TaNb₂Sb (No. 131)
functional: r²SCAN
average Bader volume of Ta: 17.6 Å3
average Bader volume of Nb: 16.5 Å3
average Bader volume of Sb: 22.9 Å3

Mg2Pd6Au (P42/mnm)
functional: r²SCAN
average Bader volume of Mg: 5.4 Å3
average Bader volume of Pd: 18.0 Å3
average Bader volume of Au: 20.4 Å3

La₃Pd₂Sn₂ (No. 57)
functional: r²SCAN
average Bader volume of La: 24.9 Å3
average Bader volume of Pd: 24.3 Å3
average Bader volume of Sn: 31.4 Å3

Ba₃Pd₂Ge₄ (No. 12)
functional: r²SCAN
average Bader volume of Ba: 28.0 Å3
average Bader volume of Pd: 26.9 Å3
average Bader volume of Ge: 26.7 Å3

RbNaAuAs (No. 11)
functional: r²SCAN+rVV10
average Bader volume of Rb: 27.0 Å3
average Bader volume of Na: 11.3 Å3
average Bader volume of Au: 29.7 Å3
average Bader volume of As: 40.4 Å3

Cs₂BaNp₂S₇ (No. 139)
functional: r²SCAN+rVV10
average Bader volume of Cs: 38.7 Å3
average Bader volume of Ba: 28.1 Å3
average Bader volume of Np: 17.8 Å3
average Bader volume of S: 31.7 Å3

Rb₃Cr₂Br₉ (No. 194)
functional: r²SCAN+U+rVV10
average Bader volume of Rb: 28.4 Å3
average Bader volume of Cr: 10.1 Å3
average Bader volume of Br: 35.5 Å3

YNiSi₂ (No. 166)
functional: r²SCAN
average Bader volume of Y: 15.6 Å3
average Bader volume of Ni: 14.8 Å3
average Bader volume of Si: 17.7 Å3

CsTc(O₂)₂NCl (No. 19)
functional: r²SCAN
average Bader volume of Cs: 35.8 Å3
average Bader volume of Tc: 10.7 Å3
average Bader volume of O: 14.8 Å3
average Bader volume of N: 19.8 Å3
average Bader volume of Cl: 30.7 Å3

CrW₂Se₄S₂ (No. 7)
functional: r²SCAN+rVV10
average Bader volume of Cr: 9.4 Å3
average Bader volume of W: 14.0 Å3
average Bader volume of Se: 23.2 Å3
average Bader volume of S: 22.5 Å3

MoRhPd₂ (No. 160)
functional: r²SCAN
average Bader volume of Mo: 13.5 Å3
average Bader volume of Rh: 14.9 Å3
average Bader volume of Pd: 15.2 Å3

SrPdAl (No. 62)
functional: r²SCAN
average Bader volume of Sr: 19.4 Å3
average Bader volume of Pd: 33.1 Å3
average Bader volume of Al: 16.7 Å3

C₁₄H₁₄ClN (No. 2)
functional: r²SCAN+rVV10
average Bader volume of C: 9.3 Å3
average Bader volume of H: 6.5 Å3
average Bader volume of N: 15.6 Å3
average Bader volume of Cl: 30.0 Å3

DyH2I (R-3m)
functional: r²SCAN+rVV10
average Bader volume of Dy: 15.2 Å3
average Bader volume of H: 8.0 Å3
average Bader volume of I: 38.7 Å3

Ag₃SiF₈ (No. 21)
functional: r²SCAN
average Bader volume of Ag: 20.0 Å3
average Bader volume of Si: 2.3 Å3
average Bader volume of F: 14.7 Å3

CaYS2 (P63/mmc)
functional: r²SCAN
average Bader volume of Ca: 14.0 Å3
average Bader volume of Y: 15.1 Å3
average Bader volume of S: 29.6 Å3

ErHg₃ (No. 194)
functional: r²SCAN
average Bader volume of Er: 16.4 Å3
average Bader volume of Hg: 25.0 Å3

La4RuSb (P21/m)
functional: r²SCAN
average Bader volume of La: 29.0 Å3
average Bader volume of Ru: 33.3 Å3
average Bader volume of Sb: 43.5 Å3

La₆Bi₂Te₃S (No. 12)
functional: r²SCAN+rVV10
average Bader volume of La: 24.8 Å3
average Bader volume of Bi: 44.5 Å3
average Bader volume of Te: 43.4 Å3
average Bader volume of S: 30.6 Å3

Ta5Mn4P4 (I4/m)
functional: r²SCAN
average Bader volume of Ta: 14.2 Å3
average Bader volume of Mn: 10.4 Å3
average Bader volume of P: 15.9 Å3

CaIn2As2O7 (R32)
functional: r²SCAN
average Bader volume of Ca: 13.1 Å3
average Bader volume of In: 15.0 Å3
average Bader volume of As: 20.8 Å3
average Bader volume of O: 17.4 Å3

LaNiZn2Ga (Imm2)
functional: r²SCAN
average Bader volume of La: 22.0 Å3
average Bader volume of Ni: 17.1 Å3
average Bader volume of Zn: 17.3 Å3
average Bader volume of Ga: 18.4 Å3

Bi₂PaMoO₈ (No. 65)
functional: r²SCAN
average Bader volume of Bi: 17.7 Å3
average Bader volume of Pa: 16.3 Å3
average Bader volume of Mo: 10.3 Å3
average Bader volume of O: 15.0 Å3

C₈H₃₄Co₄N₄O₁₈P₆ (No. 2)
functional: r²SCAN+rVV10
average Bader volume of N: 10.8 Å3
average Bader volume of H: 6.2 Å3
average Bader volume of Co: 11.8 Å3
average Bader volume of C: 8.6 Å3
average Bader volume of P: 3.8 Å3
average Bader volume of O: 17.2 Å3